Simulation summary

Calculations on the (10-10) surface plane of Sn2Ga3CoLa3 in P-62m (thickness t = 6.4 Å) with DFT (r2SCAN) yield a work function of 3.4 eV.
Calculations on ZnZrHfMg in P4mm with r2SCAN+SOC yield a density of states within about 0.4 eV of the Fermi energy of 0.681 states/eV per atom.
With hybrid DFT (HSE06), we obtain for Sn-site Bi (Bi_Sn) in SnNi6Se2 in Cm (substitution level 1/4) a substitution energy E_sub of 1.3 eV.
With DFT (r2SCAN), we obtain for GaLa6Sb2 in P-62m a unit-cell edge length a of 8.644 Å, a c-axis lattice parameter of 4.485 Å, a D_calc of 6.561 g/cc, an average nearest-neighbor distance of 3.246 Å and a minimum interatomic distance of 3.084 Å.
With DFT (r2SCAN), we obtain for the (101) surface plane of Co4YBaP4 in P4/mmm (thickness t = 7.0 Å) a surface formation energy of 1.2 J/m2.
With HSE06+D3(BJ)-ATM, we obtain for VMoSe4 in P-6m2 a largest atomic spin magnetic moment of 1.278 μB.
With BEEF-vdW, we obtain for Ni2AuSn4 in R-3m a density of states within about 0.4 eV of the Fermi energy of 0.422 states/eV per atom.
With r2SCAN+rVV10, we obtain for the (110) surface plane of FeMoTa2 in Fm-3m (thickness t = 8.8 Å) a work function of 4.7 eV.
With hybrid DFT (HSE06), we obtain for Zn3CdSeS2Te in Imm2 a D_calc of 4.962 g/cc, an average nearest-neighbor distance of 2.450 Å, a unit-cell edge length a of 8.162 Å, a b-axis lattice constant of 8.223 Å, a c-axis lattice parameter of 11.55 Å and a mean Se–neighbor distance (4 nearest neighbors) of 2.528 Å.
With DFT (PBEsol), we obtain for the (11-20) surface plane of AgCl (silver monochloride) in R3m (thickness t = 6.3 Å) an average nearest-neighbor distance of 2.488 Å, a slab thickness between the outermost nuclei of 4.798 Å and a minimum interatomic distance of 2.458 Å.
With r2SCAN+rVV10, we obtain for O substituting for N (next to 3 Mo and 3 W) in WMo2CrN4 in P-6m2 (1 in 16) a density of states within about 0.4 eV of the Fermi energy of 0.549 states/eV per atom.
With hybrid DFT (HSE06), we obtain for the (10-10) surface of MoVC2 in P-3m1 (5.0 Å film) a density of states within about 0.2 eV of the Fermi energy of 0.335 states/eV per atom.
Calculations on the (11-20) surface plane of Cu2UP2 in P-3m1 (thickness t = 7.7 Å) with PET-OMat-S (machine-learned potential) yield a surface formation energy of 1.2 J/m2.
With DFT (r2SCAN), we obtain for the (10-11) surface plane of α-quartz germanium(IV) oxide in P3121 (thickness t = 10.3 Å) an ionization potential (IP) of 7.8 eV.
Calculations on a neutral vacancy on the Ga sublattice (V_Ga) (site 1 of 2) in Al4Ga4PAs7 in R3 (32 atoms/cell) with hybrid DFT (HSE06) yield a computed widest DOS gap near the Fermi level E_F of 0.594 eV and a computed highest occupied to lowest unoccupied eigenvalue gap of 0.000 eV.
Calculations on a sheet of YFBr2 in P63/mmc (2 layers) with r2SCAN+D3(BJ) yield an ionization potential (IP) of 7.8 eV.